First-principles data

Crystal  System  Functional  Remark  Result
ligand redistribution MoCl₄(g) + SiH(CH₃)₃(g) → MoHCl₃(g) + SiCl(CH₃)₃(g)  -  transition-state theory with Eckart tunneling on PW6B95-D3(BJ)//ωB97X-D3(BJ)  not checked against measurements  decadic logarithm of the reaction rate constant in cm³ per molecule per second at 100 °C in the high-pressure limit -24.2; decadic logarithm of the reaction rate constant in cm³ per molecule per second at 200 °C in the high-pressure limit -22.3; decadic logarithm of the reaction rate constant in cm³ per molecule per second at 300 °C in the high-pressure limit -21.0; decadic logarithm of the reaction rate constant in cm³ per molecule per second at 400 °C in the high-pressure limit -20.0
gas-phase reaction MoH2Cp2 + B(OH)(OSiH3)2 → MoH(OB(OSiH3)2)Cp2 + H2  second reactant: a molecular model of boron's hydroxyl; surface modeled: silica  transition-state theory with Eckart tunneling on PBE0-D3(BJ)//ωB97X-D3(BJ)  not checked against measurements  decadic logarithm of the reaction rate constant in cm³ per molecule per second at 100 °C in the high-pressure limit -39.7; decadic logarithm of the reaction rate constant in cm³ per molecule per second at 200 °C in the high-pressure limit -34.5; decadic logarithm of the reaction rate constant in cm³ per molecule per second at 300 °C in the high-pressure limit -31.1; decadic logarithm of the reaction rate constant in cm³ per molecule per second at 400 °C in the high-pressure limit -28.6
gas-phase reaction NH3 + Si(OH)(OSiH3)3 → H2O + Si(NH2)(OSiH3)3  second reactant: a molecular model of a lone silanol; surface modeled: silica  transition-state theory with Eckart tunneling on ωB97M-V//ωB97X-D3(BJ)  not checked against measurements  decadic logarithm of the reaction rate constant in cm³ per molecule per second at 100 °C in the high-pressure limit -33.8; decadic logarithm of the reaction rate constant in cm³ per molecule per second at 200 °C in the high-pressure limit -29.8; decadic logarithm of the reaction rate constant in cm³ per molecule per second at 300 °C in the high-pressure limit -27.2; decadic logarithm of the reaction rate constant in cm³ per molecule per second at 400 °C in the high-pressure limit -25.3
gas-phase ligand exchange Rh(acac)(cod) + AlH3 → RhH(cod) + AlH2(acac)  acac: acetylacetonate, cod: 1,5-cyclooctadiene  transition-state theory with Eckart tunneling on r2SCAN-D4//ωB97X-D3(BJ)  not checked against measurements; in ωB97M-V at 300 °C it's limited by collisions, so only an upper bound; a lower saddle may exist; overstated, as the saddle lies below the reactants; the pair may be trapped as a complex  decadic logarithm of the reaction rate constant in cm³ per molecule per second at 100 °C in the high-pressure limit -9.4; decadic logarithm of the reaction rate constant in cm³ per molecule per second at 200 °C in the high-pressure limit -9.3; decadic logarithm of the reaction rate constant in cm³ per molecule per second at 300 °C in the high-pressure limit -9.3; decadic logarithm of the reaction rate constant in cm³ per molecule per second at 400 °C in the high-pressure limit -9.2
protolytic elimination of HN(CH₃)₂ from SiH₃N(CH₃)₂ + HCOOH to form SiH₃OCHO in the gas phase  -  transition-state theory with Eckart tunneling on r2SCAN-D4//ωB97X-D3(BJ)  the same calculation in ωB97M-V missed its lab check on rates; overstated, as the saddle lies below the reactants  decadic logarithm of the reaction rate constant in cm³ per molecule per second at 100 °C in the high-pressure limit -10.1; decadic logarithm of the reaction rate constant in cm³ per molecule per second at 200 °C in the high-pressure limit -11.1; decadic logarithm of the reaction rate constant in cm³ per molecule per second at 300 °C in the high-pressure limit -11.7; decadic logarithm of the reaction rate constant in cm³ per molecule per second at 400 °C in the high-pressure limit -12.1
gas-phase protolysis Ir(EtCp)(chd) + HI → Ir(chd)I + EtCpH  EtCpH: 1-ethylcyclopentadiene, chd: 1,3-cyclohexadiene  transition-state theory with Eckart tunneling on PW6B95-D3(BJ)//ωB97X-D3(BJ)  the same calculation in ωB97M-V missed its lab check on rates  decadic logarithm of the reaction rate constant in cm³ per molecule per second at 100 °C in the high-pressure limit -24.5; decadic logarithm of the reaction rate constant in cm³ per molecule per second at 200 °C in the high-pressure limit -22.3; decadic logarithm of the reaction rate constant in cm³ per molecule per second at 300 °C in the high-pressure limit -20.9; decadic logarithm of the reaction rate constant in cm³ per molecule per second at 400 °C in the high-pressure limit -19.9
SiCl₃ + CH₄ abstraction channel of the gas-phase SiHCl₃ + CH₃ reaction  -  transition-state theory with Eckart tunneling on r2SCAN-D4//ωB97X-D3(BJ)  -  decadic logarithm of the reaction rate constant in cm³ per molecule per second at 100 °C in the high-pressure limit -13.9; decadic logarithm of the reaction rate constant in cm³ per molecule per second at 200 °C in the high-pressure limit -13.6; decadic logarithm of the reaction rate constant in cm³ per molecule per second at 300 °C in the high-pressure limit -13.4; decadic logarithm of the reaction rate constant in cm³ per molecule per second at 400 °C in the high-pressure limit -13.2
vapor-phase oxidative addition (OA) step MoCl₄ + SiH₄ → MoH(SiH₃)Cl₄  -  transition-state theory with Eckart tunneling on r2SCAN-D4//ωB97X-D3(BJ)  the same calculation in ωB97M-V missed its lab check on rates; part of the path wasn't followed, so the barrier may be higher; needs a change of spin, so may be far slower; may be far slower at low pressure; a path in another spin may be far faster  log10 of the HPL rate coefficient (cm³ molecule⁻¹ s⁻¹) on the singlet PES at 100 °C -30.9; log10 of the HPL rate coefficient (cm³ molecule⁻¹ s⁻¹) on the singlet PES at 200 °C -27.2; log10 of the HPL rate coefficient (cm³ molecule⁻¹ s⁻¹) on the singlet PES at 300 °C -24.7; log10 of the HPL rate coefficient (cm³ molecule⁻¹ s⁻¹) on the singlet PES at 400 °C -23.0
ligand redistribution MoF₆(g) + Al(CH₃)₂Cl(g) → MoClF₅(g) + Al(CH₃)₂F(g)  -  transition-state theory with Eckart tunneling on ωB97M-V//ωB97X-D3(BJ)  not checked against measurements  decadic logarithm of the reaction rate constant in cm³ per molecule per second at 100 °C in the high-pressure limit -17.1; decadic logarithm of the reaction rate constant in cm³ per molecule per second at 200 °C in the high-pressure limit -16.6; decadic logarithm of the reaction rate constant in cm³ per molecule per second at 300 °C in the high-pressure limit -16.2; decadic logarithm of the reaction rate constant in cm³ per molecule per second at 400 °C in the high-pressure limit -15.9
the gas-phase protolysis TiBr4 + HN(CH3)2 → Ti(N(CH3)2)Br3 + HBr  -  transition-state theory with Eckart tunneling on r2SCAN-D4//ωB97X-D3(BJ)  the same calculation in ωB97M-V missed its lab check on rates  decadic logarithm of the reaction rate constant in cm³ per molecule per second at 100 °C in the high-pressure limit -18.1; decadic logarithm of the reaction rate constant in cm³ per molecule per second at 200 °C in the high-pressure limit -17.2; decadic logarithm of the reaction rate constant in cm³ per molecule per second at 300 °C in the high-pressure limit -16.6; decadic logarithm of the reaction rate constant in cm³ per molecule per second at 400 °C in the high-pressure limit -16.2
reaction MoO₂F₂(g) + SiH₄(g) → MoO₂(SiH₃)F(g) + HF(g)  -  transition-state theory with Eckart tunneling on r2SCAN-D4//ωB97X-D3(BJ)  not checked against measurements  decadic logarithm of the reaction rate constant in cm³ per molecule per second at 100 °C in the high-pressure limit -34.3; decadic logarithm of the reaction rate constant in cm³ per molecule per second at 200 °C in the high-pressure limit -29.7; decadic logarithm of the reaction rate constant in cm³ per molecule per second at 300 °C in the high-pressure limit -26.7; decadic logarithm of the reaction rate constant in cm³ per molecule per second at 400 °C in the high-pressure limit -24.5
gas-phase ligand exchange Ir(acac)(CO)2 + AlCl3 → IrCl(CO)2 + Al(acac)Cl2  acac: acetylacetonate  transition-state theory with Eckart tunneling on PBE0-D3(BJ)//ωB97X-D3(BJ)  not checked against measurements; in ωB97M-V at 300 °C it's limited by collisions, so only an upper bound; overstated, as the saddle lies below the reactants  decadic logarithm of the reaction rate constant in cm³ per molecule per second at 100 °C in the high-pressure limit -9.6; decadic logarithm of the reaction rate constant in cm³ per molecule per second at 200 °C in the high-pressure limit -9.6; decadic logarithm of the reaction rate constant in cm³ per molecule per second at 300 °C in the high-pressure limit -9.6; decadic logarithm of the reaction rate constant in cm³ per molecule per second at 400 °C in the high-pressure limit -9.7